scalar-relativistic ωB97M-V run on neutral K atom interacting with a neutral Rb atom in vacuum, lowest electronic state found, relative to the separate atoms (remark: not checked against measurements) finished: interaction energy (0.25 Å apart) = 7717.4 eV, interaction energy (0.3 Å apart) = 5049.0 eV, interaction energy (0.35 Å apart) = 3506.4 eV, interaction energy (0.4 Å apart) = 2521.8 eV, interaction energy (0.45 Å apart) = 1791.0 eV, interaction energy (0.5 Å apart) = 1302.7 eV
transition-state theory on r2SCAN+rVV10 run on clean Pt(111) surface, MoO2Cl2 adsorbed on a full inhibitor layer of trimethoxy(propyl)silane (bound by Si(nPr)(OMe)3 → SiC6H15O3* + ½ H2; 1.8 per nm²), less one molecule per cell,, 1.67 nm² cell (remark: not checked against measurements; with estimated vibrations) finished: Arrhenius activation energy of molecular desorption (400 °C) = 1.95 eV, log10 of the prefactor of molecular desorption in s⁻¹ (400 °C) = 17.4, log10 of the rate constant of molecular desorption in s⁻¹ (250 °C) = -1.4, log10 of the rate constant of molecular desorption in s⁻¹ (400 °C) = 2.8, log10 of the rate constant of molecular desorption in s⁻¹ (550 °C) = 5.4
ωB97M-V without VV10//ωB97X-D3(BJ) run on gaseous RuCl3(OH), name: trichloro(hydroxo)ruthenium (remark: not checked against measurements) finished: mean static electronic polarizability = 13.4 Å³
PBEsol ΔSCF on HSE06 geometries run on Si3N4-on-silicon system with (001) substrate orientation, Si atom (bonded to 4 Si at 2.32 to 2.37 Å; 3.2 Å from the defect's centre; 7.9 Å into the Si from the interface) at interstitial H (charge +1; 8.3 Å into the Si from the interface) in a stack (remark: atoms' shifts narrowly missed their lab check; one small model of the interface; the frozen core made Si's shifts 12% too large in test molecules) finished: core-level Si 2p binding-energy shift (relative to the same atom without the defect) = 0.36 eV, initial-state part of the Si 2p shift (relative to the same atom without the defect) = 0.36 eV, final-state (screening) part of the Si 2p shift (relative to the same atom without the defect) = 0.00 eV
CCSD(T)//ωB97X-D3(BJ) run on the gas-phase dissociative electron attachment e⁻ + Mo(O)HCl → Mo(O)H⁻ + Cl (remark: not checked against measurements; some of this molecule's thresholds have a large triples correction; a ground state's spin is unsure) finished: thermochemical threshold energy at 0 K = 3.49 eV
r2SCAN meta-GGA run on InP (F-43m), in shear on (111) along [11-2], other stresses relaxed finished: true shear stress (at 42% shear strain) = 4.71 GPa, true shear stress (at 45.5% shear strain) = 4.59 GPa
HSE06 on r2SCAN geometries run on BN (P63mc, hexagonal), IDB*-type inversion domain boundary on the (11-20) plane (remark: not checked against measurements) finished: fault energy = 901 mJ/m²
HSE06-D3(BJ)//r2SCAN+rVV10 run on amorphous SiO2 with 4.1×10¹⁴ OH/cm², reaction [CO2]H* + RuO4 → [CO2]ORuO2(OH)* at a full inhibitor layer of HCOOH (bound by HCOOH + OH* → CHO2* + H2O; 4.1 per nm²), less one molecule per cell,, 1.45 nm² cell (remark: not checked against measurements; one patch of a glass that a learned potential made; the reference layer relaxed to a lower form; the slab has a lower form) finished: transition-state energy (relative to the separated reactants) = 0.16 eV, activation barrier (from the adsorbed state) = 0.87 eV, reaction energy (from the separated reactants to the adsorbed products) = -2.64 eV